First-principles data

[a switching path (energies and Berry phases in r2SCAN+rVV10)] orthorhombic Lu3AlO6 (space group No. 36): ideal switching field = 307.3 MV/cm
[a switching path (energies and Berry phases in r2SCAN+rVV10)] hexagonal ScGaO3 (space group No. 185): ideal switching field = 7.6 MV/cm